Calculated properties

According to r2SCAN meta-GGA, the (111) surface of NiRhB (C2/m) (no spin) has a surface formation energy of 2.2 J/m2.
According to HSE06 hybrid DFT, magnesium metaborate (Pbcn) (temperature: 300) has a component of the lattice thermal conductivity tensor along c at 300 K (DFT-HSE06, BTE) of 4.19 W/(m·K).